(010) Zr₂ZnSi surface (#38), 9.5 Å thick
functional: PET-OMat-S (machine-learned potential)
surface energy: 1.96 J/m²

TaV2N (C2/m), (001) surface, 11.3 Å film
functional: MACE-MPA-0 (machine-learned potential)
surface energy: 2.76 J/m²

BaAs2Te2Se6 (P-1), (110) surface, 13.0 Å film
functional: GGA-PBEsol
surface energy: 0.17 J/m²

(112̄0) Pt₇Ni₂ surface (#162), 4.7 Å thick
functional: r²SCAN
surface energy: 2.01 J/m²

VOF (Pnma), (001) surface, 10.3 Å film
functional: MACE-MPA-0 (machine-learned potential)
surface energy: 1.75 J/m²

(112̄0) Mg₂SeTe surface (#166), 8.0 Å thick
functional: PBEsol+D4
surface energy: 0.76 J/m²

Cu3ZnAl2 (Imma), (001) surface, 12.5 Å film
functional: r2SCAN+rVV10
remark: doubtful: it includes the strain energy of another functional's geometry
surface energy: 1.38 J/m²

(100) Fe₂Pd₃Ni surface (#12), 3.9 Å thick
functional: BEEF-vdW
remark: doubtful: it includes the strain energy of another functional's geometry
surface energy: 1.67 J/m²

Ni5As2 (Ibam), (010) surface, 11.2 Å film
functional: BEEF-vdW
remark: doubtful: it includes the strain energy of another functional's geometry
surface energy: 1.46 J/m²

Ba2SrZn2Ga2 (R-3m), (11-20) surface, 6.7 Å film
functional: optB88-vdW
remark: doubtful: it includes the strain energy of another functional's geometry
surface energy: 0.63 J/m²

(100) CaNbIr₂Al surface (#119), 8.3 Å thick
functional: GGA-PBEsol
surface energy: 1.74 J/m²

Ba2Au2Sn (Immm), (100) surface, 4.8 Å film
functional: r2SCAN+D3(BJ)
surface energy: 0.68 J/m²

(010) BiMnSe₃ surface (#11), 5.5 Å thick
functional: r²SCAN
remark: doubtful: it includes the strain energy of another functional's geometry
surface energy: 0.28 J/m²

(112̄0) CrTiSiN surface (#160), 5.8 Å thick
functional: PET-OMat-S (machine-learned potential)
surface energy: 1.65 J/m²

(110) TaIrSi surface (#62), 4.9 Å thick
functional: PET-OMAD-S (machine-learned potential)
surface energy: 2.52 J/m²

(101) Hf₄ZrCo₅ surface (#123), 9.2 Å thick
functional: HISS
remark: doubtful: it includes the strain energy of another functional's geometry
surface energy: 2.77 J/m²